Computed values

## the aqueous cleavage of the Si-N bond of Si(NHSiH3)3-NH2 (a cluster model of silicon nitride) by F⁻ with NH4⁺, 3 further explicit waters, etchant at 1 mol/L, its parts already together, associative path
ωB97M-V/C-PCM//B3LYP-D4 results
remark: this method missed its lab check
Gibbs free energy of association of the separated reactants into the reactant complex at 25 °C: 30.8 kJ mol⁻¹
first transition-state free energy referenced to the reactants at infinite separation (silicon–fluorine bond formation, 25 °C): 53.6 kJ mol⁻¹
ΔG(INT) vs. separated reactants (adduct, 25 °C): -12.4 kJ mol⁻¹
G(TS2) − G(separated reactants) for the Si–N bond-breaking step at 25 °C: 4.9 kJ mol⁻¹
ΔG(separated reactants → product complex) at 25 °C: -22.3 kJ mol⁻¹

## α-quartz SiO2 (P3221), Mg on Si's site next to S on O's site, charge -2, atom: Mg with 3 O at 1.86 to 1.89 Å and 1 S at 2.37 Å, part of the defect
DFT-r2SCAN results
ground-state q$_{Bader}$(Mg): 1.65 e

## organosilicate glass (SiCOH) with CH2 as a quarter of its bridges (modelled as Si32C16O48H32), reaction Si-C + HCl → Si-Cl + H-C of one molecule with one Si-C bond, at one 1.84 Å bond picked as typical, with the attacked Si bonded to 3 O and 1 C, and the leaving C to 2 H and 2 Si at angles of 105°, 106° and 132° to the bond
r2SCAN on r2SCAN+rVV10 geometries results
remark: the same calculation in r2SCAN+rVV10 missed its lab check on reaction energies; the glass is a bond-switching model
reaction energy relative to the gas-phase molecule and the pristine glass (negative = exothermic): 0.75 eV

## amorphous phase of In-Ga-Zn-O with 4:2:3 cation stoichiometry, Ga atom (bonded to 4 O at 1.84 to 1.89 Å), defect-free quenched configuration #1
LAK on r2SCAN geometries results
remark: such values missed their lab check; a learned potential made the glass
gallium-71 quadrupolar coupling C_Q: -17.8 MHz

## amorphous In-Ga-Zn oxide (In:Ga:Zn = 1:1:4), Zn atom (bonded to 4 O at 1.84 to 2.02 Å), defect-free, quenched sample 3
r2SCAN with semicore states results
remark: such values missed their lab check; a learned potential made the glass
⁶⁷Zn quadrupolar coupling constant C_Q: 25.7 MHz

## reaction B2* → 2 B* on Ni-terminated δ-Ni2Si(100) (axes b < a < c)
harmonic transition-state theory on r2SCAN+rVV10//rev-vdW-DF2 results
remark: the same calculation in rev-vdW-DF2 missed its lab check on barriers; the saddle has no imaginary mode on a rigid slab; the surface itself rearranges
log10(k$_1$/s⁻¹), forward step, T = 200 °C: 7.4
log10(k$_1$/s⁻¹), forward step, T = 300 °C: 8.4
log10(k$_1$/s⁻¹), forward step, T = 400 °C: 9.1

## amorphous Al2O3 with 7.2 OH per nm², reaction Mo(MeCp)(CO)2(NO) → Mo(MeCp)(CO)(NO)* + CO (Mo(MeCp)(CO)2(NO) = dicarbonyl(methylcyclopentadienyl)(nitrosyl)molybdenum) at a full inhibitor layer of (dimethylamino)trimethylsilane (bound by SiMe3(NMe2) + H* → SiC3H9* + C2H7N; 2.7 per nm²), 1.11 nm² cell, gas at 10 Pa
transition-state theory on ωB97M-V//r2SCAN+rVV10 results
remark: not checked against measurements; an unconfirmed saddle; one patch of a glass that a learned potential made; the slab has a lower form; with estimated vibrations
base-10 logarithm of the per-site net rate in s⁻¹ at 150 °C, assuming no competing reactions: -18.0
base-10 logarithm of the per-site net rate in s⁻¹ at 250 °C, assuming no competing reactions: -15.1
base-10 logarithm of the per-site net rate in s⁻¹ at 350 °C, assuming no competing reactions: -13.1

## amorphous In-Ga oxide (In:Ga = 1:5), In atom (neighbours O at 2.10, 2.10, 2.15, 2.24, 2.25 and 2.32 Å; nearest metal Ga at 2.92 Å; 4.6 Å from the defect) at interstitial H (charge 0; as H on metal; nearest metals Ga at 2.2 Å, In at 2.8 Å, Ga at 2.8 Å, Ga at 3.0 Å and Ga at 3.1 Å)
DFT-r2SCAN results
remark: a learned potential made the glass; the structure isn't a minimum in HSE06; this form is never the stable one in HSE06
s contribution to the local spin moment in the PAW sphere: 0.001 electrons
p-electron spin moment of the atom within its PAW sphere: 0.002 electrons
atomic d spin population ρ$_d$ within the PAW radius: 0.001 electrons